Simulation summary

* CuAl2-type Zr2Ni, (110) surface plane, a half-occupied layer of Zr termination above Zr: r²SCAN outward relaxation of surface Zr atoms relative to the slab center -0.35 Å